When a Cr atom (in C5CrO5; bonded to 5 C and O, and to 2 Al of the surface) of reacted Cr(CO)6 (split into C5CrO5 (on Al and Ru) and CO (on Al and Ru)) on bare (110) face of RuAl (coverage 1.00 × 10¹⁴ cm⁻²) is calculated with PBEsol ΔSCF on r2SCAN+rVV10 geometries (remark: its lab check passed, but had no case like this; its calibration, in a metal, may not carry over; other products may be lower; less sure for a transition metal in a compound), the BE(Cr 2p3/2) relative to the Fermi edge with single-line experimental calibration is 573.88 eV. We ran PBEsol ΔSCF on r2SCAN+rVV10 geometries on a Cr atom (bonded to 6 C) of gaseous hexacarbonylchromium (Cr(CO)6) (isolated molecule) (remark: its calibration, in a metal, may not carry over; less sure for a transition metal in a compound) and found that its chromium 2p3/2 ionisation energy referred to the vacuum level and calibrated against one measured line is 581.70 eV. When a Cr atom (in C4CrO4; bonded to 4 C, and to 3 Ru of the surface) of reacted Cr(CO)6 (split into C4CrO4 (on Ru) and 2 × CO (on Ru)) on bare Ru(0001) (coverage 0.99 per nm²) is calculated with r2SCAN ΔSCF on r2SCAN+rVV10 geometries (remark: its lab check passed, but had no case like this; its calibration, in a metal, may not carry over; other products may be lower; less sure for a transition metal in a compound), the BE(Cr 2p3/2) relative to the Fermi edge with single-line experimental calibration is 573.67 eV. When a Cr atom (in C5CrO5; bonded to 5 C, and to 2 Cu of the surface) of reacted Cr(CO)6 (split into C5CrO5 (on Cu) and CO (on Cu)) on bare Cu(111) slab (coverage 1.14 × 10¹⁴ cm⁻²) is calculated with r2SCAN ΔSCF on r2SCAN+rVV10 geometries (remark: its lab check passed, but had no case like this; its calibration, in a metal, may not carry over; other products may be lower; less sure for a transition metal in a compound), the BE(Cr 2p3/2) relative to the Fermi edge with single-line experimental calibration is 574.33 eV.